DFT results

| crystal | space group | method | ΔE(VB1–VB2) [eV] |
|---|---|---|---|
| ordered Ba0.25Ca0.75F2 | Pm-3m, cubic | r²SCAN | 0.32 |
| Ba2N6P2Th | R-3m, rhombohedral | r²SCAN | 0.34 |